Relaxed structures from a DFT study of these cases:
- bis(ethylcyclopentadienyl)ruthenium adsorbed on a full inhibitor layer of imidazole (bound by imidazole → C3H3N2* + ½ H2; 6.1 per nm²) on bare Cu(111)
- the reaction Ru(EtCp)2 → Ru(EtCp)* + EtCp* (Ru(EtCp)2 = bis(ethylcyclopentadienyl)ruthenium) at a full inhibitor layer of imidazole (bound by imidazole → C3H3N2* + ½ H2; 6.1 per nm²) on bare Cu(111)
- the reaction [C3H2N2]H* + Ru(EtCp)2 → [C3H2N2]Ru(EtCp)* + EtCpH (Ru(EtCp)2 = bis(ethylcyclopentadienyl)ruthenium) at a full inhibitor layer of imidazole (bound by imidazole → C3H3N2* + ½ H2; 6.1 per nm²) on bare Cu(111)
- bis(ethylcyclopentadienyl)ruthenium adsorbed on a full inhibitor layer of imidazole (bound by imidazole → C3H3N2* + ½ H2; 6.1 per nm²), less one molecule per cell, on bare Cu(111)
- the reaction Ru(EtCp)2 → C14H17Ru* + H* (by C-H scission; Ru(EtCp)2 = bis(ethylcyclopentadienyl)ruthenium) at a full inhibitor layer of imidazole (bound by imidazole → C3H3N2* + ½ H2; 6.1 per nm²), less one molecule per cell, on bare Cu(111)
- the reaction [C3H2N2]H* + Ru(EtCp)2 → [C3H2N2]Ru(EtCp)* + EtCpH (Ru(EtCp)2 = bis(ethylcyclopentadienyl)ruthenium) at a full inhibitor layer of imidazole (bound by imidazole → C3H3N2* + ½ H2; 6.1 per nm²), less one molecule per cell, on bare Cu(111)
- the reaction Ru(EtCp)2 → Ru(EtCp)* + EtCp* (Ru(EtCp)2 = bis(ethylcyclopentadienyl)ruthenium) at a full inhibitor layer of imidazole (bound by imidazole → C3H3N2* + ½ H2; 6.1 per nm²), less one molecule per cell, on bare Cu(111)

They can include metastable forms and reference structures, such as a clean host or a free molecule. Learned potentials proposed many of the starting structures, and made any amorphous part.

A slab (C41Cu108H45N18Ru), relaxed in r2SCAN+rVV10 with the first 54 atoms held:
213
Lattice="13.0813 0 0 -6.5407 11.3288 0 0 0 30" pbc="T T F"
Cu 2.907 0 6
Cu 7.267 0 6
Cu 11.628 0 6
Cu 0.727 1.259 6
Cu 5.087 1.259 6
Cu 9.448 1.259 6
Cu -1.454 2.518 6
Cu 2.907 2.518 6
Cu 7.267 2.518 6
Cu 0.727 3.776 6
Cu 5.087 3.776 6
Cu 9.448 3.776 6
Cu -1.454 5.035 6
Cu 2.907 5.035 6
Cu 7.267 5.035 6
Cu -3.634 6.294 6
Cu 0.727 6.294 6
Cu 5.087 6.294 6
Cu -1.454 7.553 6
Cu 2.907 7.553 6
Cu 7.267 7.553 6
Cu -3.634 8.811 6
Cu 0.727 8.811 6
Cu 5.087 8.811 6
Cu -5.814 10.07 6
Cu -1.453 10.07 6
Cu 2.907 10.07 6
Cu 1.454 0 8.056
Cu 5.814 0 8.056
Cu 10.174 0 8.056
Cu -0.727 1.259 8.056
Cu 3.634 1.259 8.056
Cu 7.994 1.259 8.056
Cu 1.454 2.518 8.056
Cu 5.814 2.518 8.056
Cu 10.174 2.518 8.056
Cu -0.727 3.776 8.056
Cu 3.634 3.776 8.056
Cu 7.994 3.776 8.056
Cu -2.907 5.035 8.056
Cu 1.454 5.035 8.056
Cu 5.814 5.035 8.056
Cu -0.727 6.294 8.056
Cu 3.634 6.294 8.056
Cu 7.994 6.294 8.056
Cu -2.907 7.553 8.056
Cu 1.454 7.553 8.056
Cu 5.814 7.553 8.056
Cu -5.087 8.811 8.056
Cu -0.727 8.811 8.056
Cu 3.634 8.811 8.056
Cu -2.907 10.07 8.056
Cu 1.454 10.07 8.056
Cu 5.814 10.07 8.056
Cu 10.896 3.776 10.041
Cu 6.523 6.273 10.039
Cu 0.013 0.001 10.073
Cu 4.377 0.001 10.142
Cu 2.185 1.233 10.065
Cu 10.896 1.232 10.121
Cu -0.014 2.507 10.125
Cu 4.326 2.489 10.084
Cu 8.728 2.495 10.12
Cu 6.546 3.76 10.113
Cu 0.001 5.009 10.078
Cu 4.339 4.992 10.091
Cu 8.723 5.03 10.13
Cu -2.202 6.323 10.124
Cu 2.172 6.287 10.074
Cu 8.72 7.542 10.12
Cu -0.018 7.578 10.094
Cu 4.341 7.563 10.137
Cu 2.174 8.765 10.078
Cu 6.531 8.788 10.138
Cu -4.385 10.051 10.075
Cu 4.357 10.052 10.125
Cu 2.168 11.307 10.139
Cu 6.539 1.255 10.151
Cu 2.17 3.779 10.151
Cu -2.173 8.806 10.181
Cu -0.012 10.069 10.16
Cu -1.441 5.061 12.042
Cu 5.072 6.205 12.038
Cu 0.687 6.3 12.029
Cu 11.686 -0.001 12.117
Cu 0.749 1.249 12.125
Cu -1.469 2.568 12.115
Cu 7.41 2.559 12.146
Cu 4.999 3.741 12.117
Cu 9.518 3.836 12.115
Cu 7.217 5.034 12.124
Cu 7.221 7.47 12.115
Cu -3.725 8.808 12.132
Cu 2.946 9.916 12.113
Cu -3.677 11.295 12.077
Cu 7.189 0.082 12.2
Cu 9.467 1.079 12.191
Cu 4.996 1.326 12.224
Cu 2.825 2.485 12.151
Cu 0.647 3.867 12.215
Cu 2.876 5.042 12.227
Cu -3.523 6.327 12.228
Cu 2.888 7.409 12.245
Cu 5.067 8.65 12.249
Cu 0.795 8.773 12.159
Cu -1.44 10.124 12.233
Cu 7.229 10.074 12.153
Cu -1.374 7.557 12.294
C 10.295 3.009 13.73
C 7.495 6.215 13.731
C 1.687 2.13 13.786
C 5.387 2.568 13.806
C 1.85 9.665 13.766
C 5.838 10.594 13.806
C -3.539 9.657 13.853
N 9.891 1.745 14.038
N 6.73 2.654 14
C 2.938 6.133 13.99
N 1.061 10.738 14.048
N 0.84 3.132 14.146
N 8.802 6.25 14.112
N 5.486 9.326 14.142
N -2.405 10.358 14.117
C -1.024 7.177 14.192
H 0.908 5.84 14.558
N 4.033 6.267 14.782
H 5.685 6.325 14.8
H -0.514 9.12 14.799
N 10.689 3.608 14.885
H -1.963 4.569 14.884
N -1.168 6.049 14.927
N 1.871 5.981 14.852
N 6.735 6.335 14.852
H 2.774 0.781 15.011
H -0.29 0.923 15.043
N 2.121 1.553 14.95
N 4.813 2.978 14.986
N 2.279 9.176 14.97
N -4.199 9.507 15.038
N 6.059 11.262 14.978
H 3.821 3.104 15.118
N -0.684 8.164 15.073
H 2.907 8.391 15.065
H -5.07 9.005 15.145
C 6.981 3.122 15.255
C 10.053 1.565 15.378
C 1.016 10.906 15.4
C 0.754 3.165 15.505
C 8.841 6.389 15.464
C 5.482 9.224 15.506
C -2.373 10.627 15.468
H 7.983 3.312 15.609
H 7.045 0.41 15.853
H 9.818 0.635 15.866
C 10.549 2.729 15.919
C 5.782 3.331 15.886
C 7.549 6.44 15.937
H -1.567 11.176 15.926
C 1.559 2.183 16.03
H 0.145 3.885 16.023
H -3.318 6.472 16.013
H 5.219 8.314 16.017
C 1.779 9.928 15.993
C 5.83 10.438 16.043
C 2.286 5.994 16.148
C 3.641 6.175 16.088
C -3.483 10.082 16.056
C -0.962 6.371 16.25
C -0.659 7.697 16.357
H 10.8 2.989 16.935
H 5.546 3.724 16.861
H 4.345 6.238 16.906
H 7.167 6.538 16.942
H 1.769 1.887 17.046
H -1.06 5.64 17.041
H 1.606 5.889 16.974
H 2.016 9.732 17.026
H -3.815 10.059 17.082
H 5.916 10.771 17.064
H -0.42 8.324 17.199
H 5.426 1.469 17.701
H 7.848 1.608 17.714
H -0.916 10.362 18.178
H 10.407 1.039 18.321
C 8.177 0.827 18.384
H 8.972 3.652 18.443
H 8.675 5.392 18.481
H 4.036 0.897 18.619
C 9.538 0.523 18.701
C 5.115 1.058 18.663
C -0.694 11.089 18.971
C 8.926 4.526 19.095
C 0.792 11.228 19.081
H 5.325 1.809 19.427
H 9.924 4.693 19.505
C 3.006 10.738 19.595
H 6.908 4.164 19.761
C 1.65 10.358 19.83
H -1.074 10.65 19.899
H 3.881 10.271 20.021
C 7.899 4.315 20.201
Ru 8.488 1.08 20.518
H 1.316 9.548 20.463
H 7.827 5.225 20.81
C 8.199 3.16 21.106
H 10.438 3.128 21.218
C 9.492 2.719 21.538
H 6.161 2.426 21.675
C 7.233 2.339 21.775
C 9.323 1.637 22.455
C 7.923 1.4 22.602
H 10.115 1.093 22.947
H 7.468 0.648 23.227

A slab (C41Cu108H45N18Ru), relaxed in r2SCAN+rVV10 with the first 54 atoms held:
213
Lattice="13.0813 0 0 -6.5407 11.3288 0 0 0 30" pbc="T T F"
Cu 2.907 0 6
Cu 7.267 0 6
Cu 11.628 0 6
Cu 0.727 1.259 6
Cu 5.087 1.259 6
Cu 9.448 1.259 6
Cu -1.454 2.518 6
Cu 2.907 2.518 6
Cu 7.267 2.518 6
Cu 0.727 3.776 6
Cu 5.087 3.776 6
Cu 9.448 3.776 6
Cu -1.454 5.035 6
Cu 2.907 5.035 6
Cu 7.267 5.035 6
Cu -3.634 6.294 6
Cu 0.727 6.294 6
Cu 5.087 6.294 6
Cu -1.454 7.553 6
Cu 2.907 7.553 6
Cu 7.267 7.553 6
Cu -3.634 8.811 6
Cu 0.727 8.811 6
Cu 5.087 8.811 6
Cu -5.814 10.07 6
Cu -1.453 10.07 6
Cu 2.907 10.07 6
Cu 1.454 0 8.056
Cu 5.814 0 8.056
Cu 10.174 0 8.056
Cu -0.727 1.259 8.056
Cu 3.634 1.259 8.056
Cu 7.994 1.259 8.056
Cu 1.454 2.518 8.056
Cu 5.814 2.518 8.056
Cu 10.174 2.518 8.056
Cu -0.727 3.776 8.056
Cu 3.634 3.776 8.056
Cu 7.994 3.776 8.056
Cu -2.907 5.035 8.056
Cu 1.454 5.035 8.056
Cu 5.814 5.035 8.056
Cu -0.727 6.294 8.056
Cu 3.634 6.294 8.056
Cu 7.994 6.294 8.056
Cu -2.907 7.553 8.056
Cu 1.454 7.553 8.056
Cu 5.814 7.553 8.056
Cu -5.087 8.811 8.056
Cu -0.727 8.811 8.056
Cu 3.634 8.811 8.056
Cu -2.907 10.07 8.056
Cu 1.454 10.07 8.056
Cu 5.814 10.07 8.056
Cu 10.895 3.776 10.041
Cu 6.522 6.272 10.039
Cu 0.012 0.002 10.073
Cu 4.375 0 10.144
Cu 2.184 1.232 10.067
Cu 10.894 1.233 10.124
Cu 6.537 1.257 10.148
Cu -0.016 2.507 10.127
Cu 4.325 2.489 10.084
Cu 8.726 2.494 10.123
Cu 6.545 3.76 10.114
Cu 0.002 5.009 10.079
Cu 4.338 4.992 10.092
Cu 8.723 5.03 10.13
Cu -2.202 6.323 10.122
Cu 2.172 6.288 10.075
Cu 8.719 7.542 10.118
Cu -0.018 7.578 10.095
Cu 4.341 7.563 10.138
Cu 2.175 8.766 10.08
Cu 6.53 8.787 10.137
Cu -4.386 10.052 10.072
Cu 4.358 10.052 10.125
Cu 2.17 11.307 10.141
Cu 2.17 3.778 10.155
Cu -2.173 8.805 10.18
Cu -0.013 10.068 10.158
Cu -1.44 5.063 12.041
Cu 5.072 6.205 12.039
Cu 0.688 6.302 12.031
Cu 11.683 0.002 12.117
Cu 0.745 1.248 12.126
Cu -1.472 2.57 12.118
Cu 4.994 3.74 12.119
Cu 9.518 3.838 12.115
Cu 7.218 5.034 12.125
Cu 7.222 7.47 12.115
Cu -3.724 8.809 12.129
Cu 2.952 9.914 12.115
Cu 7.225 10.071 12.146
Cu -3.683 11.29 12.081
Cu 7.184 0.084 12.189
Cu 9.463 1.082 12.199
Cu 4.992 1.323 12.222
Cu 2.822 2.482 12.157
Cu 7.406 2.562 12.15
Cu 0.646 3.869 12.217
Cu 2.875 5.044 12.229
Cu -3.52 6.331 12.223
Cu 2.89 7.411 12.25
Cu 0.796 8.775 12.159
Cu -1.442 10.121 12.235
Cu -1.372 7.559 12.296
Cu 5.072 8.649 12.251
C 10.297 3.015 13.734
C 7.499 6.217 13.73
C 1.677 2.122 13.789
C 5.373 2.567 13.806
C -3.555 9.674 13.845
C 1.866 9.676 13.77
C 5.805 10.607 13.814
N 6.715 2.667 14.002
C 2.946 6.136 13.993
N 1.061 10.743 14.027
N 9.879 1.758 14.051
N 0.843 3.138 14.144
N 8.807 6.265 14.103
N 5.487 9.329 14.146
N -2.414 10.353 14.133
C -1.019 7.183 14.194
H 0.913 5.863 14.563
N 4.043 6.257 14.782
H 5.695 6.299 14.807
H -0.513 9.129 14.792
N 10.686 3.624 14.885
H -1.959 4.582 14.882
N 1.877 5.995 14.855
N -1.158 6.058 14.934
N 6.745 6.315 14.858
H 2.733 0.757 15.023
N 2.093 1.539 14.957
N 4.793 2.939 14.995
N 2.276 9.205 14.989
N -4.233 9.516 15.019
N 6.017 11.275 14.987
H -0.352 0.939 15.055
H 3.8 3.044 15.13
N -0.678 8.174 15.071
H 2.907 8.424 15.106
H -5.114 9.029 15.108
C 6.959 3.107 15.267
C 10.026 1.592 15.394
C 0.988 10.927 15.374
C 0.75 3.174 15.503
C 8.854 6.39 15.456
C 5.492 9.222 15.51
C -2.396 10.603 15.488
H 7.958 3.297 15.628
H 6.998 0.43 15.803
H 9.776 0.671 15.891
C 10.528 2.758 15.927
C 5.757 3.281 15.904
C 7.565 6.419 15.939
C 1.535 2.179 16.034
H 0.149 3.904 16.016
H -3.303 6.481 15.999
H 5.255 8.303 16.018
C 1.749 9.964 15.994
H -1.586 11.128 15.964
C 3.651 6.169 16.089
C -3.523 10.067 16.054
C 5.813 10.441 16.05
C 2.295 6.004 16.151
C -0.951 6.386 16.256
C -0.651 7.713 16.357
H 10.77 3.029 16.944
H 5.517 3.644 16.89
H 4.358 6.223 16.906
H 7.193 6.496 16.948
H -1.043 5.657 17.05
H 1.615 5.906 16.978
H 1.963 9.784 17.034
H 1.735 1.881 17.05
H -3.868 10.035 17.075
H 5.897 10.773 17.072
H -0.412 8.346 17.195
H 7.208 1.629 17.668
H 4.793 1.406 17.785
H 9.803 1.295 18.285
H 8.58 3.789 18.321
H -1.381 10.309 18.267
C 7.599 0.908 18.372
H 9.399 5.354 18.411
H 3.466 0.745 18.739
C 8.979 0.736 18.7
C 4.533 0.977 18.755
C 8.73 4.675 18.943
H 7.765 5.178 19.041
C -1.188 11.055 19.049
C 0.288 11.293 19.13
H 4.713 1.739 19.517
C 2.534 11.02 19.671
C 1.211 10.547 19.934
H -1.519 10.604 19.989
H 3.443 10.654 20.125
H 10.288 3.855 20.19
C 9.294 4.298 20.307
H 6.353 3.799 20.4
Ru 7.889 1.328 20.475
H 0.942 9.761 20.624
H 9.435 5.208 20.904
C 7.011 3.232 21.042
C 8.44 3.343 21.084
C 6.603 2.234 21.98
C 8.904 2.405 22.063
H 5.588 1.924 22.177
H 9.937 2.243 22.331
C 7.776 1.72 22.613
H 7.805 0.953 23.371

A slab (C41Cu108H45N18Ru), relaxed in r2SCAN+rVV10 with the first 54 atoms held:
213
Lattice="13.0813 0 0 -6.5407 11.3288 0 0 0 30" pbc="T T F"
Cu 2.907 0 6
Cu 7.267 0 6
Cu 11.628 0 6
Cu 0.727 1.259 6
Cu 5.087 1.259 6
Cu 9.448 1.259 6
Cu -1.454 2.518 6
Cu 2.907 2.518 6
Cu 7.267 2.518 6
Cu 0.727 3.776 6
Cu 5.087 3.776 6
Cu 9.448 3.776 6
Cu -1.454 5.035 6
Cu 2.907 5.035 6
Cu 7.267 5.035 6
Cu -3.634 6.294 6
Cu 0.727 6.294 6
Cu 5.087 6.294 6
Cu -1.454 7.553 6
Cu 2.907 7.553 6
Cu 7.267 7.553 6
Cu -3.634 8.811 6
Cu 0.727 8.811 6
Cu 5.087 8.811 6
Cu -5.814 10.07 6
Cu -1.453 10.07 6
Cu 2.907 10.07 6
Cu 1.454 0 8.056
Cu 5.814 0 8.056
Cu 10.174 0 8.056
Cu -0.727 1.259 8.056
Cu 3.634 1.259 8.056
Cu 7.994 1.259 8.056
Cu 1.454 2.518 8.056
Cu 5.814 2.518 8.056
Cu 10.174 2.518 8.056
Cu -0.727 3.776 8.056
Cu 3.634 3.776 8.056
Cu 7.994 3.776 8.056
Cu -2.907 5.035 8.056
Cu 1.454 5.035 8.056
Cu 5.814 5.035 8.056
Cu -0.727 6.294 8.056
Cu 3.634 6.294 8.056
Cu 7.994 6.294 8.056
Cu -2.907 7.553 8.056
Cu 1.454 7.553 8.056
Cu 5.814 7.553 8.056
Cu -5.087 8.811 8.056
Cu -0.727 8.811 8.056
Cu 3.634 8.811 8.056
Cu -2.907 10.07 8.056
Cu 1.454 10.07 8.056
Cu 5.814 10.07 8.056
Cu 4.37 2.479 10.044
Cu 10.896 3.75 10.045
Cu 4.324 5.043 10.037
Cu 6.53 6.282 10.033
Cu 13.065 0.012 10.105
Cu 2.209 1.219 10.149
Cu 6.514 1.231 10.129
Cu 10.867 1.243 10.149
Cu 6.545 3.765 10.077
Cu 0.018 4.971 10.082
Cu 8.738 5.028 10.114
Cu -2.188 6.298 10.13
Cu 2.172 6.279 10.059
Cu 8.713 7.522 10.099
Cu -0.01 7.569 10.098
Cu 4.343 7.59 10.118
Cu -2.169 8.777 10.083
Cu 2.178 8.778 10.088
Cu 6.528 8.782 10.101
Cu -4.343 10.087 10.106
Cu -0.004 10.074 10.118
Cu 4.347 10.065 10.134
Cu 4.349 0.016 10.198
Cu -0.006 2.489 10.164
Cu 8.674 2.491 10.158
Cu 2.193 3.738 10.195
Cu 2.153 11.321 10.167
Cu 5.006 3.882 11.974
Cu -1.417 5.007 12.037
Cu 0.701 6.276 12.003
Cu 5.097 6.289 12.013
Cu -3.615 8.738 12.046
Cu 7.282 10.006 12.035
Cu 9.463 3.79 12.1
Cu 7.23 5.024 12.081
Cu 7.273 7.481 12.139
Cu -1.471 9.958 12.073
Cu 2.92 9.978 12.145
Cu 7.039 0.047 12.221
Cu 11.605 0.028 12.164
Cu 0.821 1.181 12.163
Cu 9.28 1.17 12.245
Cu 3.089 2.369 12.158
Cu 7.113 2.519 12.172
Cu -1.47 2.556 12.153
Cu 2.889 5.096 12.213
Cu -3.508 6.28 12.241
Cu 2.905 7.459 12.2
Cu 5.13 8.707 12.225
Cu 0.79 8.774 12.168
Cu 0.744 3.827 12.26
Cu -1.372 7.507 12.297
Cu -3.561 11.151 12.438
C 4.424 2.77 13.565
N 5.753 2.432 13.73
C 10.415 2.99 13.732
C 7.479 6.139 13.726
C 1.795 9.722 13.775
C 1.047 1.84 13.953
C 2.938 6.187 13.961
C 5.133 10.664 13.956
N 9.611 1.953 14.102
N 8.78 6.218 14.118
N 5.407 9.348 14.126
N 0.932 10.717 14.126
N 0.843 3.159 14.183
C -1.171 7.276 14.221
H -4.967 9.042 14.221
C -3.434 10.479 14.316
H 0.877 6.112 14.524
N 3.976 3.225 14.782
H -1.79 4.577 14.844
H 5.666 6.044 14.792
N 6.717 6.022 14.849
N 1.852 6.185 14.812
N 4.031 6.282 14.758
H -1.12 9.293 14.818
N -4.334 9.571 14.817
N 10.745 3.68 14.86
N 2.297 9.209 14.94
H 3.013 3.495 14.956
N -1.095 6.147 14.963
H 3.02 8.503 14.981
C 6.086 2.64 15.069
N -1.093 8.323 15.097
N 1.12 1.236 15.169
N 5.048 11.205 15.199
H 1.223 0.242 15.301
H 11.366 0.843 15.381
H 7.114 2.636 15.404
N -2.759 10.924 15.417
Cu 4.987 0.991 15.462
C 9.45 2.018 15.458
C 0.751 3.353 15.542
C 8.816 6.166 15.476
C 5.509 9.089 15.47
C 0.915 10.793 15.49
C 4.947 3.09 15.744
H 5.743 8.111 15.85
C 10.158 3.095 15.938
C 7.528 6.04 15.946
H 6.866 0.196 16.03
H 8.889 1.277 16.002
H 0.543 4.313 15.976
H -3.348 6.238 16.035
C 1.769 9.857 16.014
C 2.253 6.272 16.11
C 3.62 6.328 16.06
C 0.927 2.151 16.171
C -4.249 9.456 16.181
C 5.286 10.25 16.157
C -0.993 6.516 16.289
C -0.989 7.876 16.388
C -3.265 10.317 16.551
H 4.827 3.476 16.743
H -4.867 8.778 16.74
H 10.274 3.475 16.941
H 1.554 6.327 16.926
H 4.317 6.411 16.883
H 7.148 5.962 16.953
H 2.032 9.617 17.031
H -0.939 5.785 17.084
H 0.923 1.876 17.212
H -0.915 8.539 17.231
H 5.278 10.472 17.212
H -2.884 10.536 17.536
H 6.536 1.916 17.828
H -0.724 10.685 17.845
H 8.226 1.565 18.123
H 3.306 2.139 18.064
H 2.141 4.307 18.265
C 7.272 1.768 18.627
H 7.668 3.885 18.817
C -0.366 10.756 18.861
C 3.386 2.692 19.006
H 4.32 3.261 18.957
C 2.21 3.661 19.143
H 1.266 3.119 19.242
H -4.198 11.281 19.34
C 6.874 0.553 19.401
C 7.409 3.038 19.455
H -0.953 8.79 19.769
C -0.481 9.755 19.874
H 6.476 3.263 19.976
H 2.324 4.289 20.029
C 3.461 1.719 20.136
C 2.872 0.414 20.162
H 8.192 2.939 20.209
Ru 5.018 0.228 20.528
C 7.187 0.237 20.762
C 0.147 10.259 21.053
C 4.029 1.95 21.429
H 7.718 0.874 21.453
C -3.461 11.175 21.455
H 4.539 2.85 21.738
H -3.791 10.201 21.783
H 0.235 9.742 21.996
C 3.796 0.798 22.241
H 4.104 0.671 23.267

A slab (C38Cu108H42N16Ru), relaxed in r2SCAN+rVV10 with the first 54 atoms held:
205
Lattice="13.0813 0 0 -6.5407 11.3288 0 0 0 30" pbc="T T F"
Cu 2.907 0 6
Cu 7.267 0 6
Cu 11.628 0 6
Cu 0.727 1.259 6
Cu 5.087 1.259 6
Cu 9.448 1.259 6
Cu -1.454 2.518 6
Cu 2.907 2.518 6
Cu 7.267 2.518 6
Cu 0.727 3.776 6
Cu 5.087 3.776 6
Cu 9.448 3.776 6
Cu -1.454 5.035 6
Cu 2.907 5.035 6
Cu 7.267 5.035 6
Cu -3.634 6.294 6
Cu 0.727 6.294 6
Cu 5.087 6.294 6
Cu -1.454 7.553 6
Cu 2.907 7.553 6
Cu 7.267 7.553 6
Cu -3.634 8.811 6
Cu 0.727 8.811 6
Cu 5.087 8.811 6
Cu -5.814 10.07 6
Cu -1.453 10.07 6
Cu 2.907 10.07 6
Cu 1.454 0 8.056
Cu 5.814 0 8.056
Cu 10.174 0 8.056
Cu -0.727 1.259 8.056
Cu 3.634 1.259 8.056
Cu 7.994 1.259 8.056
Cu 1.454 2.518 8.056
Cu 5.814 2.518 8.056
Cu 10.174 2.518 8.056
Cu -0.727 3.776 8.056
Cu 3.634 3.776 8.056
Cu 7.994 3.776 8.056
Cu -2.907 5.035 8.056
Cu 1.454 5.035 8.056
Cu 5.814 5.035 8.056
Cu -0.727 6.294 8.056
Cu 3.634 6.294 8.056
Cu 7.994 6.294 8.056
Cu -2.907 7.553 8.056
Cu 1.454 7.553 8.056
Cu 5.814 7.553 8.056
Cu -5.087 8.811 8.056
Cu -0.727 8.811 8.056
Cu 3.634 8.811 8.056
Cu -2.907 10.07 8.056
Cu 1.454 10.07 8.056
Cu 5.814 10.07 8.056
Cu 4.348 2.505 10.047
Cu 10.892 3.767 10.046
Cu 6.527 6.286 10.04
Cu 4.356 0.019 10.109
Cu 2.186 1.235 10.085
Cu 10.894 1.233 10.142
Cu 6.544 1.254 10.142
Cu -0.034 2.5 10.079
Cu 8.723 2.492 10.142
Cu 2.181 3.804 10.09
Cu 6.545 3.756 10.116
Cu -0.016 5.023 10.052
Cu 4.339 5.005 10.093
Cu 8.723 5.022 10.137
Cu -2.211 6.298 10.143
Cu 2.175 6.294 10.071
Cu 8.711 7.532 10.129
Cu -0.025 7.577 10.105
Cu 4.341 7.569 10.127
Cu -2.208 8.777 10.131
Cu 2.178 8.77 10.103
Cu -4.372 10.073 10.138
Cu 0.01 10.065 10.103
Cu 4.341 10.058 10.149
Cu 6.556 11.299 10.085
Cu 6.536 8.807 10.172
Cu 2.173 11.31 10.162
Cu 5.061 6.216 12.032
Cu 0.683 6.258 12.017
Cu -1.485 10.082 12.037
Cu 11.72 0 12.129
Cu 0.73 1.315 12.071
Cu -1.404 2.567 12.15
Cu 2.835 2.578 12.07
Cu 0.728 3.777 12.099
Cu 4.997 3.763 12.111
Cu 9.55 3.801 12.127
Cu -1.389 5.028 12.067
Cu 7.213 5.026 12.102
Cu 7.211 7.463 12.136
Cu 2.931 0.139 12.184
Cu 7.139 0.067 12.189
Cu 9.461 1.085 12.227
Cu 5.02 1.345 12.165
Cu 7.404 2.559 12.196
Cu 5.022 8.654 12.232
Cu -3.691 8.793 12.167
Cu 0.753 8.757 12.171
Cu 2.896 9.924 12.178
Cu 2.855 5.031 12.266
Cu -3.524 6.274 12.263
Cu 2.86 7.4 12.251
Cu -1.413 7.562 12.272
Cu -5.781 10.067 12.308
C 10.435 2.987 13.737
C 7.409 6.236 13.736
C 5.303 2.586 13.757
C 1.727 9.684 13.804
C 5.836 10.543 13.814
C -4.25 9.642 13.876
N 6.628 2.662 14.049
C 2.842 6.122 14.007
N 0.907 10.742 14.044
N 9.889 1.786 14.073
N 8.711 6.112 14.116
N 5.297 9.33 14.098
N -3.661 10.85 14.081
C -1.304 7.34 14.199
H 0.77 5.881 14.537
N 1.745 5.967 14.834
H 5.592 6.245 14.823
N 3.914 6.25 14.828
H -1.537 9.351 14.782
N 4.633 2.778 14.939
N 10.837 3.593 14.891
H -1.798 4.532 14.901
N 6.644 6.208 14.863
H 3.628 2.851 15.003
N -1.136 6.228 14.951
N 2.022 9.146 15.027
N 6.115 11.137 15.014
H -0.002 0.72 15.105
N -1.405 8.391 15.069
N -4.513 9.132 15.116
H 2.631 8.352 15.163
H 8.177 8.218 15.292
C 9.959 1.651 15.426
C 6.775 2.907 15.38
C 0.703 10.853 15.387
C -3.557 11.075 15.425
C 8.743 6 15.474
C 5.247 9.181 15.452
H 6.631 0.303 15.814
H 3.421 0.641 15.838
H 7.744 3.014 15.839
H 9.59 0.774 15.935
H 4.865 8.292 15.922
C 10.539 2.786 15.951
C 5.53 2.982 15.954
H 9.661 5.915 16.028
C 7.452 6.065 15.95
C 1.408 9.857 16.017
C 5.75 10.31 16.039
H 0.636 3.477 16.07
C 2.121 5.991 16.141
C 3.48 6.161 16.123
C -4.082 9.994 16.083
C -1.141 6.611 16.276
C -1.312 7.961 16.367
C 0.991 2.87 16.892
H 1.419 5.863 16.947
H 10.759 3.07 16.968
H 5.225 3.159 16.972
H 7.067 5.994 16.955
H 4.16 6.22 16.962
H -1.032 5.884 17.069
H 1.506 9.596 17.058
H -4.175 9.774 17.134
H 5.892 10.564 17.075
H -0.707 1.468 17.243
H -1.374 8.634 17.205
H 3.006 3.725 17.325
C 0.285 1.795 17.512
C 2.255 2.984 17.547
C 1.102 1.23 18.542
C 2.326 1.977 18.558
H -5.585 10.459 18.811
H 0.276 6.243 18.898
Ru 0.668 3.321 19.014
H -1.928 4.695 18.957
H 10.83 1.638 19.05
H 3.159 1.813 19.225
C 0.745 0.044 19.383
H 12.745 0.048 19.55
H 9.67 2.878 19.522
C 0.123 5.381 19.531
C -1.046 4.56 19.565
C 10.277 2.051 19.896
H 9.594 1.285 20.267
C 1.04 4.881 20.501
C -0.862 3.545 20.56
H -3.986 11.21 20.572
H 2.016 5.286 20.721
C -5.064 11.304 20.716
C 11.23 2.509 20.993
C 0.434 3.754 21.134
H 1.296 0.878 21.301
H -5.395 10.442 21.297
H 11.779 1.65 21.391
H 10.647 2.91 21.832
H 0.87 3.161 21.924
